First-principles data

* gas-phase reaction ZnMe(iBu) → ZnHMe + Me2C=CH2: PBE0-D3(BJ) (remark: not checked against measurements) ΔH(298 K) of reaction 95.6 kJ/mol, ΔS of reaction at T = 298 K and p = 1 bar 142 J/(mol K)